Simulation summary

amorphous indium gallium oxide with an atomic In:Ga ratio of 1:1, O atom (bonded to 2 In and 1 Ga at 1.84 to 2.11 Å), defect-free, quenched sample 7 by LAK on r2SCAN geometries (remark: such values missed their lab check; a learned potential made the glass) → C_Q (e²qQ/h) of ¹⁷O 3.88 MHz
adsorbate-free Si(100) with buckled Si-Si dimers in a p(2×2) arrangement, reacted MoCl5 (split into Cl3Mo (on Si) and 2 × Cl (on Si)), coverage 0.85 per nm² by r2SCAN on r2SCAN+rVV10 geometries (remark: other products may be lower) → adsorbate-induced vacuum level shift relative to the adsorbate-free surface 0.51 eV
clean germanium (100) surface with p(2×2) dimer buckling, band of the C-H stretch of CH3 bonded to N (the higher in wavenumber of 2 such; 2 modes per cell) at the reacting site after the step SiMe3(NMe2) → SiMe3* + NMe2*, 1.3 nm² cell by DFT-PBEsol (remark: not checked against measurements; the product may have lower forms; rough, from few k-points) → infrared intensity per cell, sum of the two in-plane polarizations 130 km/mol
gas-phase dissociation BBr3(NHMe2) → BBr3 + HNMe2 by r2SCAN-D4//ωB97X-D3(BJ) (remark: not checked against measurements) → bond dissociation energy at 0 K 1.37 eV
amorphous gallium zinc oxide with an atomic Ga:Zn ratio of 2:1, O atom (neighbours Ga at 1.83 Å (which has 4 O), Ga at 1.88 Å (4 O), Zn at 2.06 Å (4 O); 2.06 Å from the defect) at an O vacancy (charge +2; the missing O was bonded to 3 Ga; nearest metals Ga at 2.1 Å, Ga at 2.1 Å, Ga at 2.6 Å, Ga at 2.8 Å and Zn at 2.9 Å) by LAK ΔSCF on r2SCAN geometries (remark: not checked against measurements; a learned potential made the glass; without the cell's charged background, about 0.2 eV higher per unit of positive charge) → ΔBE(O 1s) relative to the O mean in the defect-free film 0.38 eV
NaCl-type MgO with 4 B on Mg sites and 2 vacant Mg sites in 16 formula units, lowest arrangement found, stress-free, space group Cm, pseudocubic axes a ≤ b ≤ c by PBEsol on r2SCAN+rVV10 geometries (remark: not checked against measurements; the rock-salt cell is partly reconstructed) → mean Born effective charge Z*_aa of Mg 1.97 e, average Born dynamical charge of Mg along b 1.97 e, average dynamical effective charge of magnesium in the c direction 2.00 e, mean Born effective charge Z*_aa of B 1.88 e, average Born dynamical charge of B along b 1.88 e, average dynamical effective charge of boron in the c direction 2.04 e
HCOOH* → HCOO* + H* on Ir(211) precovered with 9.1 CO/nm², 1.09 nm² cell by harmonic transition-state theory on rev-vdW-DF2 (remark: this method missed its lab check on clean surfaces' barriers; any barrier to entering the layer is left out) → log10 of the reactive sticking coefficient at 300 °C, neglecting site blocking by the layer -2.2
4H-SiC [P63mc], As on Si's site next to Mg on Si's site, 4H polytype, charge +1, spin 1, on the hexagonal site of Si and the quasi-cubic site of Si, about Cs symmetry, nucleus: As with 4 C at 1.87 to 1.94 Å, part of the defect, 5.0 Å from the atom with the most spin by PBEsol on HSE06 geometries → ⁷⁵As NQCC -32.2 MHz, Voronoi atomic spin population ρ 0.002 electrons
a-Si2N2O with 1.7 NH2/nm², 3.4 OH/nm² and 3.4 NH/nm², surface O atom (bonded to Si, and to Al of the adsorbate; accepting an H bond from N; 0.4 Å below the adsorbate-free surface's top heavy atom) beside intact adsorbed AlCl3, coverage 0.85 per nm² by HSE06 ΔSCF on r2SCAN+rVV10 geometries (remark: its lab check passed, but had no case like this; one small patch, and a learned potential made the glass; the surface is metastable, as it has a lower form; a bond of the surface opens) → O 1s binding energy (referenced to the vacuum level of the adsorbate-free surface, calibrated to one measured line) 535.76 eV, E_B(O 1s) − E_B(substrate O 1s) -0.56 eV
the reaction Al(C2H5)2Br* → Al(C2H5)2* + Br* on Al-terminated D023-ZrAl3(110) by harmonic transition-state theory on r2SCAN+rVV10//rev-vdW-DF2 (remark: the same calculation in rev-vdW-DF2 missed its lab check on barriers; a reactant or product has no intact minimum) → decadic logarithm of the forward rate coefficient in s⁻¹ at 200 °C 11.7, decadic logarithm of the forward rate coefficient in s⁻¹ at 300 °C 11.8, decadic logarithm of the forward rate coefficient in s⁻¹ at 400 °C 11.8, log10 of the reaction probability per gas-surface collision at 300 °C 0.0
C2H4 on PtSi(011) (axes b < a < c), Si termination, precovered with 15.8 Si per nm², 1.58 nm² cell by rev-vdW-DF2 (remark: the surface itself rearranges; the layer rearranges into a higher form than its reference, and a lower one may exist; the search may have missed a lower arrangement of the layer) → net Bader charge of the adsorbate -1.23 e, adsorption-induced work function change -0.25 eV, ω_max of the adsorbate (harmonic) 2978 cm^-1
N-adatom 2×2 surface of AlN(0001), covered with H, reaction CH3(g) + H* → CH4(g) (abstraction by a radical) at a surface N adatom, 1.00 nm² cell by HSE06-D3(BJ)//r2SCAN+rVV10 (remark: not checked against measurements; an electron probably moves on adsorption; the surface has already gained unpaired spins) → reactant adsorption energy (negative if bound) -0.75 eV